DFT results

According to PBEsol on HSE06 geometries, Y_Zr–Al_Hf in HfZrO4 [Pc] (polar orthorhombic phase, Hf and Zr in alternate (001) planes, charge -1, spin 1/2, about C1 symmetry, nucleus: Zr with 7 O at 2.00 to 2.31 Å, 3.2 Å from the atom with the most spin) (remark: this charge is never the stable one; the isotropic part is numerically unsure by about 3 MHz; the isotropic part lacks core polarization) has an isotropic ⁹¹Zr hyperfine coupling a of 1.54 MHz.